* ZnCl adsorbed on W(110): rev-vdW-DF2 (remark: this method missed its lab check) formation energy relative to Zn(s), HCl(g) and H2(g) -1.86 eV
* the aqueous cleavage of the Si-O bond of SiF3-OB(OH)2 (a cluster model of borosilicate glass) by OH⁻, 3 further explicit waters, etchant at 1 mol/L, an alternative to the lowest path found, associative path: PBE0-D3(BJ)/SMD//B3LYP-D4 (remark: this method missed its lab check) Gibbs energy of activation at 25 °C taken as the largest increase from the reactants or any preceding minimum 60.8 kJ mol⁻¹
* β-Si3N4(0001) (6.0 NH2/nm², 6.0 NH/nm²), F atom (in F5H5HfN3W; bonded to W) of the adsorbed product of the step Hf-N-H* + WF6 → Hf-N-WF5* + HF (earlier: HfCl4 binds at N-H and loses Cl as HCl, then NH3 replaces the grafted group's Cl with NH2, releasing HCl (three times)), adsorption density 0.67 nm⁻²: PBEsol ΔSCF on r²SCAN+rVV10 geometries (remark: its lab check passed, but had no case like this; the product may have lower forms) F 1s core-level binding energy (CLBE, from the surface's pre-adsorption vacuum level, aligned to one measured peak) 687.66 eV
* amorphous Ga-Zn mixed oxide with a molar Ga-to-Zn ratio of 5:1, O atom (bonded to 2 Ga and 1 Zn; 3.34 Å from the defect) at interstitial H (charge +1; as a hydroxyl; nearest metals Ga at 2.3 Å, Ga at 2.4 Å, Ga at 2.5 Å, Ga at 2.5 Å and Ga at 3.1 Å): LAK on r²SCAN geometries (remark: such values missed their lab check; a learned potential made the glass) oxygen-17 quadrupolar coupling C_Q 4.82 MHz